Calculated properties

cubic La6Ni6P17 (I-43m) by Meep, on r2SCAN => wire-grid extinction ratio at 248 nm 35.2 dB, wire-grid transmittance at 248 nm 44 %
Zn2ZrTiN4 (P3m1), gap: HSE06, wavelength: 248, period: 100, width: 30, height: 150 by Meep, on PBEsol with the gap of HSE06 => wire-grid extinction ratio at 248 nm 44.6 dB, wire-grid transmittance at 248 nm 41 %
CdTiO3 (Pnma) by Meep, on r2SCAN with the gap of HSE06 => wire-grid extinction ratio at 248 nm 35.0 dB, wire-grid transmittance at 248 nm 36 %
orthorhombic SrAg2SiSe4 (I222), gap: G0W0, wavelength: 248, period: 100, width: 30, height: 150 by Meep, on r2SCAN with the gap of G0W0@r2SCAN => wire-grid extinction ratio at 248 nm 42.5 dB, wire-grid transmittance at 248 nm 37 %
monoclinic Al3Te5 (P2_1/c) by Meep, on r2SCAN with the gap of HSE06 => wire-grid extinction ratio at 248 nm 42.5 dB, wire-grid transmittance at 248 nm 39 %
rhombohedral MgZrN2 (R-3m) by Meep, on r2SCAN with the gap of HSE06 => wire-grid extinction ratio at 248 nm 23.7 dB, wire-grid transmittance at 248 nm 47 %
rhombohedral Hf2Al4C5 (R-3m), gap: HSE06, wavelength: 248, period: 100, width: 30, height: 150 by an index that was given by hand (remark: a lower bound, with an index that was given by hand) => wire-grid extinction ratio at 248 nm 66.1 dB
TaV3O10 (Pc) by Meep, on r2SCAN+U with the gap of HSE06 => wire-grid extinction ratio at 248 nm 47.0 dB, wire-grid transmittance at 248 nm 42 %
orthorhombic W2MoB3 (Cmcm), gap: HSE06, wavelength: 248, period: 100, width: 30, height: 150 by an index that was given by hand (remark: with an index that was given by hand) => wire-grid extinction ratio at 248 nm 42.7 dB, wire-grid transmittance at 248 nm 41 %, film's refractive index n at 248 nm 2.82, film's extinction coefficient k at 248 nm 1.95
hexagonal MgV2N3 (P6_3/mcm) by Meep, on r2SCAN => wire-grid extinction ratio at 248 nm 40.6 dB, wire-grid transmittance at 248 nm 42 %
rhombohedral Li2SnMoO6 (R3) by Meep, on r2SCAN+U with the gap of HSE06 => wire-grid extinction ratio at 248 nm 34.1 dB, wire-grid transmittance at 248 nm 44 %
monoclinic MnAl6C5 (P2/c) by Meep, on r2SCAN with the gap of HSE06 => wire-grid extinction ratio at 248 nm 32.2 dB, wire-grid transmittance at 248 nm 33 %
cubic AlSn6O8 (F-43m) by Meep, on r2SCAN => wire-grid extinction ratio at 248 nm 21.3 dB, wire-grid transmittance at 248 nm 46 %
Li4Au2Te3 (P-3m1) by Meep, on r2SCAN+D4 with the gap of HSE06 => wire-grid extinction ratio at 248 nm 43.3 dB, wire-grid transmittance at 248 nm 40 %
LiZnTiVN4 (Pc) by Meep, on r2SCAN with the gap of HSE06 => wire-grid extinction ratio at 248 nm 48.1 dB, wire-grid transmittance at 248 nm 42 %
PbBi4Ta2O11Te (Pmc21) by Meep, on r2SCAN with the gap of HSE06 => wire-grid extinction ratio at 248 nm 45.0 dB, wire-grid transmittance at 248 nm 41 %
Cu3InTe2I2 (P-4m2), gap: HSE06, wavelength: 248, period: 100, width: 27, height: 150 by Meep, on r2SCAN with the gap of HSE06 => wire-grid extinction ratio at 248 nm 50.0 dB, wire-grid transmittance at 248 nm 50 %
Ni3N (R-3c), gap: HSE06, wavelength: 248, period: 100, width: 30, height: 150 by Meep, on PBEsol => wire-grid extinction ratio at 248 nm 23.3 dB, wire-grid transmittance at 248 nm 46 %
rhombohedral MgTiN2 (R-3m) by Meep, on r2SCAN with the gap of HSE06 => wire-grid extinction ratio at 248 nm 15.7 dB, wire-grid transmittance at 248 nm 59 %
BaOsIrB2 (I-4m2), gap: HSE06, wavelength: 248, period: 100, width: 30, height: 150 by an index that was given by hand (remark: with an index that was given by hand) => wire-grid extinction ratio at 248 nm 65.1 dB, film's refractive index n at 248 nm 2.76, film's extinction coefficient k at 248 nm 1.60
monoclinic Mn5Ti3Ge2O20 (P2/c) by Meep, on r2SCAN+U with the gap of HSE06 => wire-grid extinction ratio at 248 nm 44.6 dB, wire-grid transmittance at 248 nm 37 %
tetragonal Sr2FeCrAsO3 (P4/nmm) by Meep, on r2SCAN with the gap of HSE06 => wire-grid extinction ratio at 248 nm 18.9 dB, wire-grid transmittance at 248 nm 52 %
TlSbO2 (P2/c) by Meep, on r2SCAN with the gap of HSE06 => wire-grid extinction ratio at 248 nm 42.4 dB, wire-grid transmittance at 248 nm 43 %
tetragonal Ag2CdGeSe4 (I-4) by Meep, on r2SCAN with the gap of HSE06 => wire-grid extinction ratio at 248 nm 33.0 dB, wire-grid transmittance at 248 nm 45 %